DFT results

At the r2SCAN level, AgCdO₄P in I-4 (in the unit cell of NaCdPO₄) shows a static k value of 8.6.
At the PBEsol level, γ-Ge₃N₄ in Fd-3m shows a static k value of 15.7. In experiments on Ge3N4 (phase not stated), the static permittivity is 6.5 (film).